orthorhombic ScSbS3 [Pnma, #62], compare: mixture | BEEF-vdW | formation energy calculated with the BEEF-vdW functional: -1.127 eV per atom | σ(ΔEf) over the BEEF-vdW ensemble: 0.103 eV per atom | spread of ΔE = E − E(competing-phase mixture): 10 meV atom⁻¹ | proportion of ensemble members predicting it to be more stable than the competing-phase mixture: 64 %
orthorhombic MnFeSi5 [Cmcm, #63], compare: mixture | BEEF-vdW | formation energy calculated with the BEEF-vdW functional: -0.245 eV per atom | σ(ΔEf) over the BEEF-vdW ensemble: 0.176 eV per atom | spread of ΔE = E − E(competing-phase mixture): 20 meV atom⁻¹ | proportion of ensemble members predicting it to be more stable than the competing-phase mixture: 0.00 %
rhombohedral ScMgNi5 [R3m, #160], compare: mixture | BEEF-vdW | formation energy calculated with the BEEF-vdW functional: -0.345 eV per atom | σ(ΔEf) over the BEEF-vdW ensemble: 0.074 eV per atom | spread of ΔE = E − E(competing-phase mixture): 10 meV atom⁻¹ | proportion of ensemble members predicting it to be more stable than the competing-phase mixture: 15 %
hexagonal Mo2CoAs3 [P63/mmc, #194], compare: mixture | BEEF-vdW | formation energy calculated with the BEEF-vdW functional: -0.176 eV per atom | σ(ΔEf) over the BEEF-vdW ensemble: 0.134 eV per atom | spread of ΔE = E − E(competing-phase mixture): 49 meV atom⁻¹ | proportion of ensemble members predicting it to be more stable than the competing-phase mixture: 20 %